PBE0-D3(BJ)/SMD//B3LYP-D4 gives the aqueous cleavage of the Si-O bond of Si(OH)F2-OSiH3 (a cluster model of SiO2) by water (helped by acetic acid) (3 further explicit waters, etchant at 1 mol/L, associative path) (remark: this method missed its lab check) a G(reactant complex) − G(separated reactants) at 25 °C of 11.2 kJ mol⁻¹, a G(TS1) − G(separated reactants) for Si–O formation at 25 °C of 36.5 kJ mol⁻¹, a ΔG of the first intermediate (adduct) vs. separated reactants at 25 °C of 17.7 kJ mol⁻¹, a Gibbs free energy of TS2 (2 H transfers) relative to the separated reactants at 25 °C of 28.1 kJ mol⁻¹, a G(INT2, adduct) − G(separated reactants) at 25 °C of 27.4 kJ mol⁻¹ and a ΔG(separated reactants → H-transfer TS3) at 25 °C of 39.4 kJ mol⁻¹. r2SCAN-D4/SMD//B3LYP-D4 gives the aqueous cleavage of the Ga-N bond of [Ga(OH)3-NH2]⁻ (a cluster model of GaN in an alkali) by H2O2 (keeping its O-O bond) (3 additional explicit water molecules, 1 M etchant, pathway in which the metal first binds the incoming group) (remark: this method missed its lab check; includes the metal's uptake of water; the metal may hold too few waters) a G(reactant complex) − G(separated reactants) at 25 °C of -54.0 kJ mol⁻¹, a G(TS1) − G(separated reactants) for Ga–O formation at 25 °C of -24.3 kJ mol⁻¹, a G(intermediate) − G(separated reactants) at 25 °C (bond intact, new non-aqua ligand on the metal) of -55.3 kJ mol⁻¹, a ΔG‡(TS2) with respect to the separated reactants for Ga–N bond scission at 25 °C of -35.6 kJ mol⁻¹ and a relative Gibbs energy of the post-reaction complex (25 °C, separated reactants as zero) of -55.8 kJ mol⁻¹. PBE0-D3(BJ)/SMD//B3LYP-D4 gives the aqueous-phase hydrolysis of the Si-Ge linkage by water in the SiH(SiH$_3$)$_2$-GeH$_3$ cluster representing SiGe (pure water, 3 explicit water molecules added, direct reaction, no adduct formed) (remark: this method missed its lab check) a G(reactant complex) − G(separated reactants) at 25 °C of 23.0 kJ mol⁻¹, a Gibbs free energy of the first transition state (Si-O bond formation and Si-Ge bond cleavage) relative to the separated reactants at 25 °C of 132.6 kJ mol⁻¹, a Gibbs energy of the first intermediate relative to the separated reactants (with the bond broken and a new group on the center, 25 °C) of 134.3 kJ/mol, a G(INT2) − G(separated reactants) at 25 °C (bond broken, new group on the center) of 109.7 kJ mol⁻¹, a Gibbs free energy change at 25 °C from the separated reactants to the third transition state (2 H transfers) of 106.6 kJ mol⁻¹ and a relative Gibbs energy of the post-reaction complex (25 °C, separated reactants as zero) of -3.9 kJ mol⁻¹. r2SCAN-D4/SMD//B3LYP-D4 predicts that the aqueous cleavage of the Si-O bond of Si(OH)F2-OSi(OH)3 (a cluster model of SiO2) by water (3 further explicit waters, in pure water, associative path) (remark: this method missed its lab check) has a G(reactant complex) − G(separated reactants) at 25 °C of -11.5 kJ mol⁻¹, a G(TS1) − G(separated reactants) for Si–O formation at 25 °C of 21.7 kJ mol⁻¹, a ΔG of the first intermediate (adduct) vs. separated reactants at 25 °C of 12.6 kJ mol⁻¹, a ΔG‡(TS2, H transfer) measured from the separated reactants at 25 °C of 16.8 kJ mol⁻¹, a G(INT2, adduct) − G(separated reactants) at 25 °C of 13.5 kJ mol⁻¹ and a ΔG(separated reactants → H-transfer TS3) at 25 °C of 24.9 kJ mol⁻¹. PBE0-D3(BJ)/SMD//B3LYP-D4 gives the aqueous cleavage of the Ga-O bond of Ga(OH)2(H2O)-OSn(OH)3 (a cluster model of an oxide of In, Ga, Zn or Sn, such as IGZO or ITO) by acid hydrolysis with H3O⁺ (hydrolysis reaction, 3 additional explicit waters, etchant concentration 1 mol/L) (remark: this method missed its lab check; includes the metal's uptake of water; the metal may hold too few waters; forms with a further bridge, which can be much lower, were left out) a G(reactant complex) − G(separated reactants) at 25 °C of -50.4 kJ mol⁻¹, a G(TS) − ΣG(isolated reactants) for Ga–O bond cleavage at 25 °C of -10.7 kJ mol⁻¹ and a relative Gibbs energy of the post-reaction complex (25 °C, separated reactants as zero) of -41.6 kJ mol⁻¹. r2SCAN-D4/SMD//B3LYP-D4 predicts that the aqueous cleavage of the Si-C bond of Si(OSiH3)(OH)2-CH3 (a cluster model of a low-k organosilicate) by OH⁻ (3 further explicit waters, etchant at 1 mol/L, associative path) (remark: this method missed its lab check) has a G(reactant complex) − G(separated reactants) at 25 °C of -12.7 kJ mol⁻¹, a Gibbs energy of activation for TS1 measured from the separated reactants (Si-O formation and H transfer, 25 °C) of 48.2 kJ mol⁻¹, a G(adduct intermediate) − G(separated reactants) at 25 °C of 26.8 kJ mol⁻¹, a ΔG of TS2 vs. separated reactants (Si–C cleavage + H transfer, 25 °C) of 119.0 kJ mol⁻¹ and a relative Gibbs energy of the post-reaction complex (25 °C, separated reactants as zero) of -106.1 kJ mol⁻¹. ωB97M-V/C-PCM//B3LYP-D4 gives Mo–O bond cleavage in MoO$_2$(OH)-OMoO$_2$OH (a cluster model of MoO$_3$) by OH⁻ in aqueous solution (hydrolysis reaction, 3 additional explicit waters, etchant concentration 1 mol/L) (remark: this method missed its lab check; includes the metal's uptake of water; the metal may hold too few waters; forms with a further bridge, which can be much lower, were left out) a G(reactant complex) − G(separated reactants) at 25 °C of -112.8 kJ mol⁻¹, a G(TS) − ΣG(isolated reactants) for Mo–O bond cleavage at 25 °C of -91.9 kJ mol⁻¹ and a relative Gibbs energy of the post-reaction complex (25 °C, separated reactants as zero) of -98.4 kJ mol⁻¹. ωB97M-V/SMD//B3LYP-D4 gives the aqueous cleavage of the Si-B bond of SiH2(OH)-BH3⁻ (a cluster model of boron-doped silicon) by OH⁻ (direct reaction in 1 M etchant without forming an adduct, 3 extra explicit solvent waters) (remark: this method missed its lab check; continuum solvation is poor at so high a charge) a G(reactant complex) − G(separated reactants) at 25 °C of 25.5 kJ mol⁻¹, a G$_{rel}$ of the first TS (H transfer) at 25 °C, referenced to the free reactants of 159.1 kJ mol⁻¹, a free energy ΔG$_{int}$ at 25 °C of the reaction intermediate prior to bond scission relative to the free reactants of 72.7 kJ mol⁻¹, a Gibbs energy of the second transition state relative to the separated reactants (Si-O forms, Si-B breaks and H transfer, 25 °C) of 86.1 kJ/mol and a relative Gibbs energy of the post-reaction complex (25 °C, separated reactants as zero) of -99.5 kJ mol⁻¹. ωB97M-V/C-PCM//B3LYP-D4 gives the aqueous-phase scission of the Si-O linkage by H$_2$PO$_4$⁻ in the Si(CH$_3$)(OH)$_2$-OSiH$_3$ cluster representing an organosilicate low-κ dielectric (3 extra explicit H2O, [etchant] = 1 M, associative pathway) (remark: this method missed its lab check) a G(reactant complex) − G(separated reactants) at 25 °C of 0.0 kJ mol⁻¹, a G(TS1) − G(separated reactants) for Si–O formation at 25 °C of 48.4 kJ mol⁻¹, a G(adduct intermediate) − G(separated reactants) at 25 °C of 47.1 kJ mol⁻¹, a free energy of the second transition state (Si–O bond breaking and hydrogen transfer) with respect to the isolated reactants at 25 °C of 66.1 kJ mol⁻¹ and a relative Gibbs energy of the post-reaction complex (25 °C, separated reactants as zero) of 6.0 kJ mol⁻¹. r2SCAN-D4/SMD//B3LYP-D4 predicts that NH$_3$-promoted aqueous Si–Cl hydrolysis in Si(SiH$_3$)$_3$–Cl (a model cluster for Si after halogen etching) (3 extra explicit H2O, [etchant] = 1 M, associative pathway) (remark: this method missed its lab check) has a G(reactant complex) − G(separated reactants) at 25 °C of 25.9 kJ mol⁻¹, a G(adduct intermediate) − G(separated reactants) at 25 °C of 19.2 kJ mol⁻¹ and a relative Gibbs energy of the post-reaction complex (25 °C, separated reactants as zero) of -47.8 kJ mol⁻¹. LC-ωPBE-D3(BJ)/SMD//B3LYP-D4 gives the aqueous reaction Si(NH$_2$)$_2$F-NHSiH$_3$ + HF$_2$⁻ (Si–N scission, SiN_x cluster model) (6 extra explicit H2O, [etchant] = 1 M, associative pathway) (remark: this method missed its lab check) a G(reactant complex) − G(separated reactants) at 25 °C of 23.4 kJ mol⁻¹, a G(TS1) − G(separated reactants) for Si–F formation at 25 °C of 35.9 kJ mol⁻¹, a ΔG of the first intermediate (adduct) vs. separated reactants at 25 °C of -28.4 kJ mol⁻¹, a G(INT2, adduct) − G(separated reactants) at 25 °C of 15.3 kJ mol⁻¹, a ΔG(separated reactants → H-transfer TS3) at 25 °C of 21.5 kJ mol⁻¹ and a Gibbs free energy change for forming the third intermediate (adduct) from the isolated reactants at 25 °C of -0.5 kJ mol⁻¹. ωB97M-V/C-PCM//B3LYP-D4 predicts that the wet-etch step in which aqueous F⁻ breaks the Si-O bond of the SiO$_2$ cluster model Si(OH)$_3$-OSi(OH)$_3$ (3 extra explicit H2O, [etchant] = 1 M, associative pathway) (remark: this method missed its lab check) has a G(reactant complex) − G(separated reactants) at 25 °C of -13.8 kJ mol⁻¹, a G(TS1) − G(separated reactants) for Si–F formation at 25 °C of 15.7 kJ mol⁻¹, a G(adduct intermediate) − G(separated reactants) at 25 °C of 0.6 kJ mol⁻¹, a ΔG‡(TS2) with respect to the separated reactants for Si–O bond scission at 25 °C of 40.8 kJ mol⁻¹ and a relative Gibbs energy of the post-reaction complex (25 °C, separated reactants as zero) of 15.5 kJ mol⁻¹. LC-ωPBE-D3(BJ)/SMD//B3LYP-D4 gives the aqueous cleavage of the Si-O bond of SiF-O at a corner of the cage Si4O6, whose other corners bear H (a cluster model of SiO2) by water (3 further explicit waters, in pure water, associative path) (remark: this method missed its lab check) a G(reactant complex) − G(separated reactants) at 25 °C of 23.6 kJ mol⁻¹, a G(TS1) − G(separated reactants) for Si–O formation at 25 °C of 32.1 kJ mol⁻¹, a ΔG of the first intermediate (adduct) vs. separated reactants at 25 °C of 9.6 kJ mol⁻¹, a ΔG‡(TS2, H transfer) measured from the separated reactants at 25 °C of 19.3 kJ mol⁻¹, a G(INT2, adduct) − G(separated reactants) at 25 °C of 18.9 kJ mol⁻¹ and a relative Gibbs energy of the post-reaction complex (25 °C, separated reactants as zero) of -66.0 kJ mol⁻¹. DLPNO-CCSD(T)/CBS//B3LYP-D4 plus ωB97M-V/SMD solvation gives the SiH(OH)$_2$-SiH$_3$ + HO$_2$⁻ reaction in water (Si–Si bond oxidation, silicon cluster model) (multistep oxidation in 1 M etchant with 3 extra explicit solvent waters) (remark: this method missed its lab check) a G(reactant complex) − G(separated reactants) at 25 °C of -13.1 kJ mol⁻¹, a G(TS1) − G(separated reactants) for Si–O formation at 25 °C of 18.0 kJ mol⁻¹, a G(adduct intermediate) − G(separated reactants) at 25 °C of -2.2 kJ mol⁻¹, a Gibbs energy at 25 °C of the second activated complex (formation of Si–O, scission of Si–Si and O–O, transfer of hydrogen) taking the separated reactants as zero of 8.0 kJ mol⁻¹ and a relative Gibbs energy of the post-reaction complex (25 °C, separated reactants as zero) of -564.0 kJ mol⁻¹. PBE0-D3(BJ)/SMD//B3LYP-D4 predicts that Si-O bond scission in Si(OSiH$_3$)$_2$(CH$_3$)-OSiH$_3$ (low-k OSG cluster model) by aqueous HF in the presence of HCl (explicit solvation by 3 extra waters, 1 molar etchant in preassociated form, associative channel) (remark: this method missed its lab check) has a G(reactant complex) − G(separated reactants) at 25 °C of 28.4 kJ mol⁻¹, a Gibbs energy change at 25 °C on going from the separated reactants to transition state 1 (Si-F formation accompanied by 3 H transfers) of 85.5 kJ mol⁻¹, a ΔG of the first intermediate (adduct) vs. separated reactants at 25 °C of 64.3 kJ mol⁻¹, a G(INT2, adduct) − G(separated reactants) at 25 °C of 65.6 kJ mol⁻¹ and a relative Gibbs energy of the post-reaction complex (25 °C, separated reactants as zero) of 22.8 kJ mol⁻¹. LC-ωPBE-D3(BJ)/SMD//B3LYP-D4 predicts that the aqueous cleavage of the Hf-O bond of Hf(OH)3-OZr(OH)3 (a cluster model of doped or mixed HfO2) by HF2⁻ (3 additional explicit water molecules, 1 M etchant, pathway in which the metal first binds the incoming group) (remark: this method missed its lab check; includes the metal's uptake of water; the metal may hold too few waters; forms with a further bridge, which can be much lower, were left out) has a G(reactant complex) − G(separated reactants) at 25 °C of -57.7 kJ mol⁻¹, a G(TS1) − G(separated reactants) for Hf–F formation at 25 °C of -37.4 kJ mol⁻¹, a free-energy difference at 25 °C (first intermediate, with the bond intact and a non-water entering group attached to the metal, minus separated reactants) of -97.1 kJ mol⁻¹, a Gibbs energy change from the separated reactants to transition state 2 (formation of the Hf–F bond accompanied by hydrogen transfer) at 25 °C of -60.5 kJ mol⁻¹, a second-intermediate free energy referenced to the free reactants (bond not yet broken, entering group other than water bonded to the metal, 25 °C) of -134.6 kJ mol⁻¹ and a Gibbs free energy change at 25 °C from the separated reactants to the third transition state (2 H transfers) of -103.9 kJ mol⁻¹. r2SCAN-D4/SMD//B3LYP-D4 predicts that the aqueous-phase reaction SiH(GeH$_3$)(SiH$_3$)-SiH$_3$ + HF$_2$⁻ (Si–Si cleavage, SiGe cluster model) (3 extra explicit H2O, [etchant] = 1 M, associative pathway) (remark: this method missed its lab check) has a G(reactant complex) − G(separated reactants) at 25 °C of 30.5 kJ mol⁻¹, a G(TS1) − G(separated reactants) for Si–F formation at 25 °C of 62.4 kJ mol⁻¹, a G(adduct intermediate) − G(separated reactants) at 25 °C of 55.3 kJ mol⁻¹, a relative Gibbs energy of TS2 at 25 °C (Si-Si bond cleavage and 2 H transfers, separated reactants = 0) of 116.7 kJ mol⁻¹ and a relative Gibbs energy of the post-reaction complex (25 °C, separated reactants as zero) of -32.5 kJ mol⁻¹. r2SCAN-D4/SMD//B3LYP-D4 gives the aqueous cleavage of the Si-N bond of Si(NH2)2-NH in the ring Si(NH2)2NH(SiH2NH) (a cluster model of silicon nitride) by HF (3 further explicit waters, etchant at 1 mol/L, associative path) (remark: this method missed its lab check) a G(reactant complex) − G(separated reactants) at 25 °C of 1.2 kJ mol⁻¹, a G(TS1) − G(separated reactants) for Si–F formation at 25 °C of 7.8 kJ mol⁻¹, a ΔG of the first intermediate (adduct) vs. separated reactants at 25 °C of -51.0 kJ mol⁻¹, a ΔG‡(TS2, H transfer) measured from the separated reactants at 25 °C of -39.5 kJ mol⁻¹, a G(INT2, adduct) − G(separated reactants) at 25 °C of -45.3 kJ mol⁻¹ and a G(TS3, Si-N breaking + H transfer) − G(separated reactants) at 25 °C of -43.9 kJ mol⁻¹. ωB97M-V/SMD//B3LYP-D4 gives Si–O bond cleavage in Si(OH)$_3$-OSi(OH)F$_2$ (a cluster model of SiO$_2$) by OH⁻ in aqueous solution (3 extra explicit H2O, [etchant] = 1 M, associative pathway) (remark: this method missed its lab check) a G(reactant complex) − G(separated reactants) at 25 °C of -51.2 kJ mol⁻¹, a Gibbs energy change at 25 °C on going from the separated reactants to transition state 1 (Si-O formation accompanied by 2 H transfers) of 18.5 kJ mol⁻¹, a G(adduct intermediate) − G(separated reactants) at 25 °C of -24.2 kJ mol⁻¹, a ΔG‡(TS2) with respect to the separated reactants for Si–O bond scission at 25 °C of -3.2 kJ mol⁻¹ and a relative Gibbs energy of the post-reaction complex (25 °C, separated reactants as zero) of -42.2 kJ mol⁻¹. DLPNO-CCSD(T)/CBS//B3LYP-D4 plus ωB97M-V/SMD solvation predicts that Ga-P bond breaking by acid hydrolysis (H$_3$O⁺, aqueous) in the Ga(OH)$_2$(H$_2$O)-PH$_2$ cluster model of GaP (hydrolysis reaction, 3 additional explicit waters, etchant concentration 1 mol/L) (remark: this method missed its lab check; includes the metal's uptake of water; the metal may hold too few waters) has a G(reactant complex) − G(separated reactants) at 25 °C of -9.6 kJ mol⁻¹, a G$_{rel}$ of the first TS (H transfer) at 25 °C, referenced to the free reactants of 57.5 kJ mol⁻¹, a G$_{INT}$ − ΣG(isolated reactants) at 25 °C for the intact-bond intermediate with nothing new on the metal apart from water of 8.6 kJ mol⁻¹ and a relative Gibbs energy of the post-reaction complex (25 °C, separated reactants as zero) of -6.6 kJ mol⁻¹. PBE0-D3(BJ)/SMD//B3LYP-D4 predicts that the aqueous cleavage of the Si-Br bond of Si(SiH3)3-Br (a cluster model of silicon after a halogen's etch) by HO2⁻ (keeping its O-O bond) (3 extra explicit H2O, [etchant] = 1 M, associative pathway) (remark: this method missed its lab check) has a G(reactant complex) − G(separated reactants) at 25 °C of 36.1 kJ mol⁻¹, a G(adduct intermediate) − G(separated reactants) at 25 °C of 6.3 kJ mol⁻¹, a free energy of the second transition state (Si–Br bond breaking and hydrogen transfer) with respect to the isolated reactants at 25 °C of 9.1 kJ mol⁻¹ and a relative Gibbs energy of the post-reaction complex (25 °C, separated reactants as zero) of -61.4 kJ mol⁻¹. ωB97M-V/C-PCM//B3LYP-D4 predicts that the wet-etch step in which aqueous H$_2$O$_2$ breaks the Ga-O bond of the Ga$_2$O$_3$ cluster model Ga(OH)F(H$_2$O)-OGa(OH)$_2$(H$_2$O) while keeping its own O-O bond (3 additional explicit water molecules, 1 M etchant, pathway in which the metal first binds the incoming group) (remark: this method missed its lab check; includes the metal's uptake of water; the metal may hold too few waters; forms with a further bridge, which can be much lower, were left out) has a G(reactant complex) − G(separated reactants) at 25 °C of -9.5 kJ mol⁻¹, a G(TS1) − G(separated reactants) for Ga–O formation at 25 °C of 5.9 kJ mol⁻¹, a G(intermediate) − G(separated reactants) at 25 °C (bond intact, new non-aqua ligand on the metal) of -5.7 kJ mol⁻¹, a ΔG‡(TS2) with respect to the separated reactants for Ga–O bond scission at 25 °C of 26.5 kJ mol⁻¹ and a relative Gibbs energy of the post-reaction complex (25 °C, separated reactants as zero) of 12.3 kJ mol⁻¹. LC-ωPBE-D3(BJ)/SMD//B3LYP-D4 predicts that the reaction of the SiO$_2$ model cluster Si(OH)$_3$-OSiH$_3$ with OH⁻ and N(CH$_3$)$_4$⁺ in water that breaks the Si–O bond (explicit solvation by 3 extra waters, 1 molar etchant in preassociated form, associative channel) (remark: this method missed its lab check) has a G(reactant complex) − G(separated reactants) at 25 °C of -19.7 kJ mol⁻¹, a G(TS1) − G(separated reactants) for Si–O formation at 25 °C of 37.7 kJ mol⁻¹, a G(adduct intermediate) − G(separated reactants) at 25 °C of 7.5 kJ mol⁻¹, a ΔG‡(TS2) with respect to the separated reactants for Si–O bond scission at 25 °C of 28.3 kJ mol⁻¹ and a relative Gibbs energy of the post-reaction complex (25 °C, separated reactants as zero) of -20.7 kJ mol⁻¹. r2SCAN-D4/SMD//B3LYP-D4 predicts that the wet-etch step in which aqueous F⁻ breaks the In-O bond of the In$_2$O$_3$ cluster model In(OH)F(H$_2$O)-OIn(OH)$_2$(H$_2$O) (3 additional explicit water molecules, 1 M etchant, pathway in which the metal first binds the incoming group) (remark: this method missed its lab check; includes the metal's uptake of water; the metal may hold too few waters; forms with a further bridge, which can be much lower, were left out) has a G(reactant complex) − G(separated reactants) at 25 °C of -55.0 kJ mol⁻¹, a G(TS1) − G(separated reactants) for In–F formation at 25 °C of -29.7 kJ mol⁻¹, a G(intermediate) − G(separated reactants) at 25 °C (bond intact, new non-aqua ligand on the metal) of -66.2 kJ mol⁻¹ and a relative Gibbs energy of the post-reaction complex (25 °C, separated reactants as zero) of -33.2 kJ mol⁻¹.